CdHgSeTe in P3m1 by Stillinger-Weber (force field) (remark: without LO-TO splitting) → maximum zone-center phonon frequency (no LO-TO splitting) 223 1/cm
Th2SiGe in Pmc21 by PET-MAD-S 1.6 (machine-learned potential) (remark: without LO-TO splitting) → maximum zone-center phonon frequency (no LO-TO splitting) 282 1/cm
PdNiSi2 in Pmm2 by SevenNet-l3i5 (machine-learned potential) (remark: doubtful: it relaxed to a cell whose proportions differ from the given one's by over 8%; without LO-TO splitting) → maximum zone-center phonon frequency (no LO-TO splitting) 435 1/cm
BaSrRuO4 in I4mm by MACE-MPA-0 (machine-learned potential) (remark: without LO-TO splitting) → maximum zone-center phonon frequency (no LO-TO splitting) 526 1/cm